Relaxed structures from a DFT study of the ligand transfer F* + SnCl4 → Cl* + SnFCl3, which hands Cl to a top Ga atom (originally bonded to 3 F and 2 O) on fluorinated β-Ga2O3(010), with 11.6 F per nm²

They can include metastable forms and reference structures, such as a clean host or a free molecule. Learned potentials proposed many of the starting structures, and made any amorphous part.

A slab (Cl4F32Ga48O56Sn), relaxed in r2SCAN+rVV10 with the first 48 atoms held:
141
Lattice="11.595 0 0 -2.9132 11.8541 0 0 0 27.5" pbc="T T F"
F 0.421 1.846 6.002
F 6.207 1.847 6.006
F 2.45 10.017 6.001
F 8.243 10.016 6
F 1.438 5.93 6.186
F 7.235 5.929 6.186
F 4.337 5.929 6.371
F 10.134 5.93 6.371
Ga 0.072 5.023 7.224
Ga 5.868 5.022 7.224
Ga 2.802 6.839 7.224
Ga 8.6 6.838 7.224
F 1.545 0.019 7.572
F 7.342 0.02 7.572
Ga 1.18 1.976 7.566
Ga 6.975 1.976 7.567
O 1.456 3.825 7.609
F 4.438 3.794 7.647
O 7.253 3.825 7.608
F 10.237 3.793 7.646
O 1.418 8.035 7.608
O 7.216 8.034 7.609
F -1.565 8.067 7.646
F 4.232 8.066 7.645
Ga 1.692 9.885 7.566
Ga 7.489 9.884 7.566
F 1.327 11.842 7.574
F 7.126 11.844 7.573
O 0.003 5.939 8.832
O 2.871 5.923 8.832
O 5.801 5.938 8.832
O 8.669 5.922 8.832
O 2.711 2.022 8.922
O 8.508 2.022 8.923
Ga 2.882 4.02 8.894
Ga 8.68 4.019 8.893
Ga -0.009 7.841 8.893
Ga 5.79 7.84 8.894
O 0.161 9.838 8.921
O 5.959 9.839 8.92
Ga 4.268 1.071 9.055
Ga 10.066 1.071 9.054
O 0.104 1.823 9.086
O 5.9 1.823 9.087
O 2.77 10.037 9.085
O 8.567 10.038 9.085
Ga -1.396 10.79 9.053
Ga 4.402 10.79 9.053
Ga -0.034 4.845 10.317
Ga 5.758 4.846 10.319
Ga 2.909 7.019 10.313
Ga 8.706 7.011 10.321
O 4.156 3.959 10.374
O 9.954 3.969 10.375
O -1.285 7.894 10.372
O 4.516 7.895 10.373
O 1.536 3.84 10.469
O 7.333 3.848 10.47
O 1.335 8.019 10.468
O 7.135 8.015 10.466
O 4.261 0.065 10.592
O 10.059 0.061 10.583
Ga 1.345 1.846 10.563
Ga 7.138 1.853 10.563
Ga 1.531 10.009 10.564
Ga 7.335 10.006 10.561
O -1.393 11.789 10.603
O 4.407 11.796 10.593
O 2.815 5.983 11.843
Ga 2.977 4.066 11.89
Ga 8.773 4.08 11.888
O 0.065 5.873 11.855
O 5.863 5.87 11.858
O 8.612 5.997 11.866
Ga -0.114 7.79 11.883
Ga 5.7 7.785 11.885
O 2.787 2.073 11.995
O 8.583 2.087 11.985
O 0.081 9.782 12.002
O 5.882 9.779 11.985
Ga 4.363 1.077 12.141
Ga 10.154 1.085 12.121
O 0.175 1.946 12.081
O 5.971 1.949 12.083
O 2.695 9.92 12.082
O 8.506 9.895 12.076
Ga 4.308 10.783 12.145
Ga -1.49 10.792 12.175
O 4.219 4.123 13.367
O 10.007 4.122 13.364
Ga 0.05 4.849 13.377
Ga 5.855 4.864 13.392
Ga 2.837 6.995 13.366
Ga 8.632 7.012 13.401
O -1.314 7.727 13.391
O 4.46 7.749 13.356
O 1.613 3.923 13.508
O 7.404 3.909 13.53
O 1.283 7.943 13.489
O 7.059 7.937 13.515
Ga 7.228 9.954 13.549
O 10.106 0.006 13.607
Ga 1.431 1.887 13.574
Ga 7.24 1.906 13.568
Ga 1.422 9.964 13.573
O 4.316 0.01 13.652
O 7.262 0.002 13.655
O -1.461 11.833 13.701
O 2.835 2.148 14.85
F 5.668 2.127 14.789
F -0.126 2.204 14.77
F 2.996 9.736 14.761
F 8.728 9.712 14.783
O 8.655 2.12 14.861
Ga 3.125 3.984 14.873
Ga 8.929 3.964 14.881
F 0.063 5.919 14.89
F 2.771 5.935 14.863
F 5.877 5.937 14.886
F 8.555 5.919 14.874
Ga -0.142 7.861 14.856
Ga 5.536 7.887 14.873
O 0.006 9.717 14.884
O 5.829 9.726 14.853
Ga 4.182 0.948 15.247
Ga 10.064 0.94 15.211
Ga 4.488 10.926 15.259
Ga -1.437 10.889 15.356
F 11.524 0.092 16.068
F 2.841 0.057 16.27
F -1.359 7.699 16.296
F 5.886 11.841 16.271
F 9.681 4.14 16.45
F 4.74 7.77 16.428
F 3.85 4.127 16.455
Cl 2.896 11.84 16.692
Cl 1.413 7.786 16.946
F -1.624 10.062 17.139
Sn -0.543 8.617 18.011
Cl 9.771 7.252 19.307
Cl 0.467 10.127 19.426

A slab (Cl4F32Ga48O56Sn), relaxed in r2SCAN+rVV10 with the first 48 atoms held:
141
Lattice="11.595 0 0 -2.9132 11.8541 0 0 0 27.5" pbc="T T F"
F 0.421 1.846 6.002
F 6.207 1.847 6.006
F 2.45 10.017 6.001
F 8.243 10.016 6
F 1.438 5.93 6.186
F 7.235 5.929 6.186
F 4.337 5.929 6.371
F 10.134 5.93 6.371
Ga 0.072 5.023 7.224
Ga 5.868 5.022 7.224
Ga 2.802 6.839 7.224
Ga 8.6 6.838 7.224
F 1.545 0.019 7.572
F 7.342 0.02 7.572
Ga 1.18 1.976 7.566
Ga 6.975 1.976 7.567
O 1.456 3.825 7.609
F 4.438 3.794 7.647
O 7.253 3.825 7.608
F 10.237 3.793 7.646
O 1.418 8.035 7.608
O 7.216 8.034 7.609
F -1.565 8.067 7.646
F 4.232 8.066 7.645
Ga 1.692 9.885 7.566
Ga 7.489 9.884 7.566
F 1.327 11.842 7.574
F 7.126 11.844 7.573
O 0.003 5.939 8.832
O 2.871 5.923 8.832
O 5.801 5.938 8.832
O 8.669 5.922 8.832
O 2.711 2.022 8.922
O 8.508 2.022 8.923
Ga 2.882 4.02 8.894
Ga 8.68 4.019 8.893
Ga -0.009 7.841 8.893
Ga 5.79 7.84 8.894
O 0.161 9.838 8.921
O 5.959 9.839 8.92
Ga 4.268 1.071 9.055
Ga 10.066 1.071 9.054
O 0.104 1.823 9.086
O 5.9 1.823 9.087
O 2.77 10.037 9.085
O 8.567 10.038 9.085
Ga -1.396 10.79 9.053
Ga 4.402 10.79 9.053
Ga 5.764 4.84 10.315
Ga -0.043 4.851 10.322
Ga 2.906 7.015 10.32
Ga 8.71 7.016 10.313
O 4.152 3.972 10.376
O 9.955 3.957 10.372
O -1.282 7.9 10.371
O 4.512 7.893 10.373
O 7.331 3.833 10.469
O 1.535 3.856 10.467
O 1.342 8.027 10.473
O 7.131 8.011 10.464
O 4.26 0.07 10.598
O 10.062 0.055 10.581
Ga 7.141 1.837 10.566
Ga 1.343 1.861 10.558
Ga 1.543 10.017 10.574
Ga 7.325 10.002 10.557
O -1.393 11.805 10.582
O 4.407 11.778 10.612
O 8.619 5.97 11.835
Ga 2.966 4.093 11.886
Ga 8.776 4.052 11.889
O 0.062 5.889 11.853
O 5.864 5.857 11.858
O 2.808 6.012 11.87
Ga -0.1 7.804 11.886
Ga 5.686 7.774 11.881
O 2.782 2.093 11.99
O 8.583 2.064 11.99
O 0.086 9.79 11.988
O 5.879 9.773 11.997
Ga 10.159 1.076 12.119
O 5.982 1.918 12.086
O 0.158 1.974 12.066
O 2.697 9.929 12.112
O 8.504 9.895 12.067
Ga -1.49 10.786 12.123
Ga 4.353 1.086 12.151
Ga 4.314 10.792 12.196
O 4.197 4.13 13.36
O 10.02 4.119 13.366
Ga 5.853 4.813 13.37
Ga 0.046 4.89 13.391
Ga 2.83 7.034 13.401
Ga 8.647 6.971 13.362
O 4.485 7.732 13.391
O -1.338 7.753 13.357
Ga 1.42 1.93 13.547
O 1.597 3.936 13.509
O 7.421 3.899 13.512
O 7.09 7.916 13.47
O 1.267 7.973 13.545
Ga 7.227 9.943 13.54
O 1.431 0.023 13.608
Ga 7.228 1.868 13.596
Ga 1.42 9.986 13.592
O 7.204 11.842 13.605
O 4.28 0.037 13.67
O 4.347 11.811 13.749
F 5.644 2.2 14.7
F -0.123 2.159 14.8
Ga 5.678 7.825 14.844
F 8.769 9.696 14.789
O 8.665 2.106 14.851
O 2.793 2.168 14.871
Ga 8.934 3.948 14.875
Ga 3.114 4.002 14.874
F 2.742 5.936 14.876
F 5.872 5.89 14.877
F 8.579 5.915 14.856
F 0.072 5.958 14.883
Ga -0.272 7.923 14.881
O 5.849 9.677 14.864
O -0.018 9.769 14.853
F 2.938 9.781 14.858
Ga 10.063 0.917 15.208
Ga -1.437 10.946 15.212
Ga 4.137 0.984 15.273
Ga 4.48 10.848 15.39
F 8.631 11.845 16.063
F 2.672 0.048 16.279
F 4.446 7.636 16.261
F 5.911 11.846 16.284
F 3.901 4.147 16.431
F -1.057 7.771 16.437
F 9.629 4.123 16.466
Cl 5.649 0.259 16.727
Cl 7.225 7.699 16.943
F 4.392 9.963 17.183
Sn 5.254 8.385 18.063
Cl 3.873 6.943 19.158
Cl 6.19 9.71 19.695
